DFT results

HSE12 predicts that Pd5SiP (P4/mmm) (on the lattice of Ni5SiP) has a calculated energy band gap of 0.00 eV.
r2SCAN meta-GGA predicts that CaY3Pt4Zn2 (C2) has a calculated energy band gap of 0.00 eV.
DD-r²SCANH gives Cs2RbRhCl6 (Fm-3m) (+3% shear strain between [110] and [001]) a calculated energy band gap of 5.50 eV.
HSE06+D3 gives C2HgN2Te2 (P21/c) a calculated energy band gap of 2.58 eV.